{"compound": "LaYb3S6", "space_group": "P21/m", "method": "r2SCAN+rVV10", "N(EF) with SOC [per eV per atom]": 0.45}
{"compound": "Co4NiPt3", "space_group": "Immm", "method": "r2SCAN meta-GGA", "N(EF) with SOC [per eV per atom]": 0.75, "atomisation energy per atom including spin-orbit effects [eV/atom]": 4.92}
{"compound": "Ba3SnBr2", "space_group": "Immm", "method": "r2SCAN+rVV10", "N(EF) with SOC [per eV per atom]": 0.15}
{"compound": "HfSi", "space_group": "Cmcm", "method": "r2SCAN meta-GGA", "N(EF) with SOC [per eV per atom]": 0.21, "atomisation energy per atom including spin-orbit effects [eV/atom]": 6.19}
{"compound": "Al3CaPt", "space_group": "Pnma", "method": "r2SCAN meta-GGA", "N(EF) with SOC [per eV per atom]": 0.28, "atomisation energy per atom including spin-orbit effects [eV/atom]": 4.36}
{"compound": "AsBi2Rb3", "space_group": "C2/c", "method": "r2SCAN+rVV10", "N(EF) with SOC [per eV per atom]": 0.37}
{"compound": "CoCr3Hf2", "space_group": "C2/m", "method": "r2SCAN meta-GGA", "N(EF) with SOC [per eV per atom]": 0.71, "atomisation energy per atom including spin-orbit effects [eV/atom]": 4.54}
{"compound": "BaPuRhS3", "space_group": "Cmcm", "method": "r2SCAN meta-GGA", "N(EF) with SOC [per eV per atom]": 0.28}
{"compound": "Al3PtSn2Y3", "space_group": "P-62m", "method": "r2SCAN meta-GGA", "N(EF) with SOC [per eV per atom]": 0.45}
{"compound": "Ag5Sb", "space_group": "P-62m", "method": "r2SCAN meta-GGA", "N(EF) with SOC [per eV per atom]": 0.32}
{"compound": "Al12Mg16W", "space_group": "R3m", "method": "r2SCAN meta-GGA", "N(EF) with SOC [per eV per atom]": 0.36, "atomisation energy per atom including spin-orbit effects [eV/atom]": 2.65}
{"compound": "Sb2Te3", "space_group": "Fdd2", "method": "r2SCAN+rVV10", "N(EF) with SOC [per eV per atom]": 0.07}